Computed values

When W₃Al₂GeSi₃ (C2, #5) is calculated with r²SCAN, the spin polarisation of the current, negative for the minority spin is 0.00 %, the lowest plasma frequency of any direction is 2.30 eV, the highest plasma frequency of any direction is 3.65 eV, the resistivity times mean free path is 22.9 10⁻¹⁶ Ω m², the resistivity times mean free path, along the best axis is 15.9 10⁻¹⁶ Ω m² and the resistivity times mean free path, along the worst axis is 31.3 10⁻¹⁶ Ω m².
We ran the study of doping limits (r2SCAN, against HSE06's band edges) on AgAlSeS (Cc, #9) and found that its n-type doping limit below the conduction-band bottom is 0.97 eV, its p-type doping limit above the valence-band top is 0.04 eV and its lower doping limit is 0.04 eV.
We ran r2SCAN+rVV10 on Ba5Y8Zn4O21 (I4/m) and found that its volume is 14.1 Å³ per atom.
When CdZn₂O₃ (Cmc2₁, #36) is calculated with HSE, the calculated band gap is 1.88 eV.
We ran r2SCAN, Reuss's bound at 300 K on LaB₂C (R3̄m, #166) and found that its Reuss bulk modulus at 300 K by r2SCAN is 135.2 GPa.
We ran HSE on In₂SnSe (I4̄2d, #122) and found that its calculated least direct gap is 0.12 eV and its calculated band gap with spin-orbit coupling is 0.00 eV.
When GaGe₂Sb (I4̄2d, #122) is calculated with r2SCAN+rVV10, the shear modulus is 40 GPa and the Young's modulus is 98 GPa.
We ran r²SCAN on Fe2BeSi (I4/mmm) and found that its volume is 9.9 Å³ per atom.
When the (112) surface of Li2MgAl5 (I4/mmm) is calculated with r²SCAN, the surface energy is 0.87 J/m².
We ran r2SCAN+U on a neutral manganese vacancy (Vac(Mn)) in BiMnVO₅ (P1̄, #2) and found that its change of the net moment by a vacancy is 5 μB.
When HoCo2Si2 (I4/mmm) is calculated with r²SCAN, the bulk modulus is 162 GPa.
When In5SnSb3Te (P1) is calculated with HSE, the net moment is 0.00 μB per atom.